Computed values

## CuBiOTe (P4/nmm)
MS2 results
mean atomic volume: 19.0 Å^3/atom